Computed values

With r²SCAN+rVV10, we obtain for C6H4Cl3CsN2O3 (P21/m) an energy above the convex hull of 229 meV per atom, a crystal binding energy relative to isolated atoms of 4.73 eV/atom and a ρ_calc of 2.47 g/cm³.

Calculations on Pd6AgAu (P4/mmm) with r²SCAN+SOC yield an orbital moment of Au for c-axis magnetisation of 0.009 μB and a m_L(Au) with spins along the a direction of 0.007 μB.

With r2SCAN, we obtain for FeRh₂Ir (I4̄m2) a cell volume per atom of 13.5 Å³/atom.

Calculations on La₂(C₃H₂O₆)₃·6H₂O (R32) with r²SCAN+rVV10 yield an electric field gradient V_zz at La of -5.81 ×10²¹ V/m², an asymmetry parameter η of the La EFG tensor of 0.00, a magnitude of e²qQ/h at the La site of 28.9 MHz and a highest ν_NQR(La) of 6.20 MHz.

With r2SCAN, we obtain for Sr₄HfN₄ (P1̄) a mean atoms-in-molecules (AIM) charge on Sr of 1.42 e, a mean atoms-in-molecules (AIM) charge on Hf of 2.12 e and a mean atoms-in-molecules (AIM) charge on N of -1.95 e.

Calculations on Y3Mg2VS8 (R-3m) with r2SCAN yield a mean atoms-in-molecules (AIM) basin volume for Y of 14.1 Å3, a mean atoms-in-molecules (AIM) basin volume for Mg of 6.8 Å3, a mean atoms-in-molecules (AIM) basin volume for V of 10.5 Å3 and a mean atoms-in-molecules (AIM) basin volume for S of 32.5 Å3.

With r²SCAN shifted to the HSE06 gap, we obtain for MgTeO₄ (Pbcn) a direct optical absorption onset E_onset at 1 μm⁻¹ of 4.20 eV, a calculated absorption onset relative to the band gap of 0.31 eV, a direct optical absorption onset E_onset at 10 μm⁻¹ of 4.96 eV, an α_direct at λ = 589 nm of 0.00 per μm and a theoretical maximum power conversion efficiency of a 0.5 μm thick solar cell from direct absorption of 0.0 %.

Calculations on YAuOTe (Cmme) with r2SCAN yield an electric field gradient V_zz at Y of 8.73 ×10²¹ V/m², an asymmetry parameter η of the Y EFG tensor of 0.23, an electric field gradient V_zz at O of -0.38 ×10²¹ V/m², an asymmetry parameter η of the O EFG tensor of 0.61, a magnitude of e²qQ/h at the O site of 0.234 MHz and a highest ν_NQR(O) of 0.066 MHz.